DFT results

| formula | symmetry | method | result |
|---|---|---|---|
| monoclinic strontium cobalt nitride Sr<sub>2</sub>CoN<sub>2</sub> | C2/m, #12 | r2SCAN | effective mass of electrons at an angle of 11° to the normal of the ab plane 0.82 m_0; conduction-band effective mass at 11° from the a axis 1.1 m_0; electron effective mass along the b axis 4.3 m_0 |
| orthorhombic neodymium dioxycarbonate | Cmcm, #63 | r2SCAN | m<sub>e</sub>*[100] 0.74 m_0; electron effective mass along the b axis 0.79 m_0; electron mass parallel to the c-axis 2.6 m_0 |
| C14H14AgN5O2 | P2/c | r²SCAN+rVV10 | conduction-band effective mass at 17° from the a axis 2.4 m_0; effective mass of electrons at an angle of 17° to the normal of the ab plane 8.3 m_0 |
| NiFeV4O12 | C2 | r²SCAN+U | electron effective mass at 14° from the c axis 4.1 m_0; electron effective mass at 14° from the normal to the bc plane 12 m_0; electron effective mass along the b axis 15 m_0 |
| monoclinic BaSrSiO<sub>4</sub> | P2<sub>1</sub>/m, #11 | r2SCAN | electron effective mass along the b axis 0.42 m_0; electron effective mass at 8° from the normal to the bc plane 0.52 m_0; electron effective mass at 8° from the c axis 0.63 m_0 |
| orthorhombic zinc chromium vanadium oxide ZnCrVO<sub>4</sub> | Imma, #74 | r²SCAN+U | m<sub>e</sub>*[100] 3.7 m_0; electron mass parallel to the c-axis 4.0 m_0; electron effective mass along the b axis 6.2 m_0 |
| rhombohedral thallium scandium plutonium sulfide Tl<sub>4</sub>ScPu<sub>3</sub>S<sub>8</sub> | R-3m, #166 | r²SCAN+rVV10 | m<sub>e</sub>* in the ab plane 6.5 m_0 |
| tetragonal Ag<sub>2</sub>TeI<sub>4</sub> | I4/m, #87 | r²SCAN+rVV10 | m<sub>e</sub>* in the ab plane 0.63 m_0; electron mass parallel to the c-axis 2.6 m_0 |
| hexagonal lutetium silver oxide LuAgO<sub>2</sub> | P6<sub>3</sub>/mmc, #194 | r2SCAN | m<sub>e</sub>* in the ab plane 0.83 m_0; electron mass parallel to the c-axis 0.32 m_0 |
| monoclinic sodium lead neptunium sulfide Na<sub>3</sub>Pb<sub>2</sub>NpS<sub>6</sub> | C2/m, #12 | r2SCAN | conduction-band effective mass at 8° from the a axis 2.3 m_0; effective mass of electrons at an angle of 8° to the normal of the ab plane 10 m_0; electron effective mass along the b axis 16 m_0 |
| rhombohedral calcium scandium protactinium sulfide CaSc<sub>2</sub>PaS<sub>6</sub> | R3, #146 | r2SCAN | m<sub>e</sub>* in the ab plane 5.2 m_0; electron mass parallel to the c-axis 5.7 m_0 |
| LaTeF | P4/nmm | r2SCAN | m<sub>e</sub>* in the ab plane 0.36 m_0; electron mass parallel to the c-axis 1.3 m_0 |
| monoclinic Cs<sub>2</sub>Li<sub>2</sub>GeCl<sub>6</sub> | C2/m, #12 | r²SCAN+rVV10 | effective electron mass along c* 0.52 m_0; electron effective mass along the b axis 0.56 m_0; m<sub>e</sub>*[100] 1.3 m_0 |
| triclinic C<sub>17</sub>H<sub>12</sub>F<sub>3</sub>NO<sub>2</sub> | P-1, #2 | r²SCAN+rVV10 | m<sub>e</sub>* at 19° from [101] 5.8 m_0; conduction-band effective mass at 21° from the a axis 7.3 m_0; electron effective mass along the b axis 14 m_0 |
| triclinic C<sub>9</sub>H<sub>12</sub>BIO<sub>5</sub> | P-1, #2 | r²SCAN+rVV10 | m<sub>e</sub>* at 13° from [1−11] 14 m_0; m<sub>e</sub>* at 16° from [10−1] 16 m_0; m<sub>e</sub>* at 12° from [110] 27 m_0 |
| double perovskite strontium nickel molybdate | I4/m, #87 | r²SCAN+U | m<sub>e</sub>* in the ab plane 3.2 m_0; electron mass parallel to the c-axis 2.6 m_0 |
| KTaN2 | I-42d | r2SCAN | m<sub>e</sub>* in the ab plane 0.67 m_0; electron mass parallel to the c-axis 2.1 m_0 |
| K4PH | C2/c | r²SCAN+rVV10 | electron effective mass at 2° from the c axis 0.39 m_0; electron effective mass along the b axis 1.3 m_0; electron effective mass at 2° from the normal to the bc plane 1.9 m_0 |
| InORb3S2 | C2/m | r²SCAN+rVV10 | m<sub>e</sub>* at 17° from [101] 0.33 m_0; electron effective mass along the b axis 0.34 m_0; m<sub>e</sub>* at 6° from [10−1] 0.46 m_0 |
| orthorhombic Al<sub>5</sub>Sb<sub>3</sub>Po<sub>3</sub> | Pmm2, #25 | r²SCAN+rVV10 | m<sub>e</sub>*[100] 0.13 m_0; electron mass parallel to the c-axis 0.21 m_0; electron effective mass along the b axis 0.34 m_0 |
| rhombohedral potassium thallium magnesium bromide K<sub>3</sub>Tl<sub>3</sub>MgBr<sub>8</sub> | R-3m, #166 | r²SCAN+rVV10 | m<sub>e</sub>* in the ab plane 1.2 m_0; electron mass parallel to the c-axis 0.77 m_0 |
| rhombohedral cadmium manganese neptunium oxide Cd<sub>2</sub>MnNpO<sub>6</sub> | R-3, #148 | r²SCAN+U | m<sub>e</sub>* in the ab plane 3.4 m_0; electron mass parallel to the c-axis 2.9 m_0 |
| trigonal cesium nickel iridium bromide CsNiIrBr<sub>6</sub> | P312, #149 | r²SCAN+U+rVV10 | m<sub>e</sub>* in the ab plane 30 m_0; electron mass parallel to the c-axis 12 m_0 |
| Li2ReF6 | P42/mnm | r2SCAN | m<sub>e</sub>* in the ab plane 49 m_0 |
| rhombohedral AcH<sub>3</sub>F<sub>6</sub> | R3m, #160 | r2SCAN | m<sub>e</sub>* in the ab plane 0.60 m_0; electron mass parallel to the c-axis 0.64 m_0 |
| NaRuBr6 | P42/m | r²SCAN+rVV10 | m<sub>e</sub>* in the ab plane 6.1 m_0; electron mass parallel to the c-axis 3.1 m_0 |
| tetragonal La<sub>2</sub>MgN<sub>2</sub>I<sub>2</sub> | I4/mmm, #139 | r²SCAN+rVV10 | m<sub>e</sub>* in the ab plane 0.88 m_0; electron mass parallel to the c-axis 0.58 m_0 |
| monoclinic CdAtBr | P2<sub>1</sub>/m, #11 | r²SCAN+rVV10 | electron effective mass along the b axis 0.20 m_0; electron effective mass at 3° from the normal to the bc plane 0.21 m_0; electron effective mass at 3° from the c axis 0.26 m_0 |
| triclinic Li<sub>2</sub>Ag(CO<sub>3</sub>)<sub>2</sub> | P-1, #2 | r2SCAN | conduction-band effective mass at 2° from the a axis 6.0 m_0 |
| triclinic thallium bismuth manganese oxide TlBi<sub>2</sub>MnO<sub>6</sub> | P1, #1 | r²SCAN+U | conduction-band effective mass at 2° from the a axis 0.74 m_0; electron effective mass at 12° from the c axis 1.6 m_0; electron effective mass m* along a direction tilted 12° from the reciprocal axis b* 11 m_0 |
| orthorhombic Sr<sub>2</sub>TeSe<sub>5</sub> | P2<sub>1</sub>2<sub>1</sub>2, #18 | r²SCAN+rVV10 | electron mass parallel to the c-axis 0.19 m_0; electron effective mass along the b axis 0.84 m_0; m<sub>e</sub>*[100] 3.8 m_0 |
| graftonite iron(II) phosphate | P2<sub>1</sub>/c, #14 | r²SCAN+U | electron effective mass at 4° from the normal to the bc plane 0.62 m_0; electron effective mass along the b axis 0.65 m_0; electron effective mass at 4° from the c axis 0.77 m_0 |